Computed values

Task: estimate the r²SCAN result for BaPdAs2 in Cmcm.
Answer: magnetic moment per atom 0.00 Bohr magnetons per atom

Q: What does r²SCAN give for K₂Li₃Sb in No. 156?
A: The mean atomic volume is 35.8 Å^3/atom.